First-principles data

formula; system; method; remark; result
amorphous HfO2 with 6.7 F per nm²; top Hf atom (originally bonded to 5 F and 1 O) carrying 2 NMe2 (the surface has 2 F fewer), 1.19 nm² cell; r²SCAN+rVV10; "one patch of a glass that a learned potential made; the surface is metastable, as it has a lower form"; "net Bader charge on the Hf atom 2.71 e; combined Bader charge of the ligands -1.12 e; Δz(Hf), outward positive 0.11 Å; smallest bond length linking the hafnium atom to the surface 2.00 Å; number of remaining Hf–surface bonds 3"
fluorinated monoclinic HfO2(-111), with 18.3 F per nm²; top Hf atom (originally bonded to already come out onto the surface, 6.3 Å from its site, and has 6 F) carrying 4 acac (the surface has 4 F fewer), in a rebuilt form of the surface, 1.31 nm² cell; r²SCAN+rVV10; "a state may be metastable; crowded by its periodic images; the surface has many rebuilt forms, and lower ones may exist; the surface is metastable, as it has a lower form"; "net Bader charge on the Hf atom 2.85 e; combined Bader charge of the ligands -2.53 e; Δz(Hf), outward positive 0.02 Å; smallest bond length linking the hafnium atom to the surface 2.14 Å; number of remaining Hf–surface bonds 2"
HfF4 (100) with one HfF4 unit added; added Hf atom (originally bonded to 6 F) carrying 1 Br (the surface has 1 F fewer), 1.52 nm² cell; r²SCAN+rVV10; -; "net Bader charge on the Hf atom 2.77 e; Δz(Hf), outward positive 0.00 Å; smallest bond length linking the hafnium atom to the surface 2.07 Å; number of remaining Hf–surface bonds 4"